{"compound": "Ti3Fe2O8", "space_group": "C2/m", "method": "PBEsol", "atomic volume [Å^3/atom]": 10.6}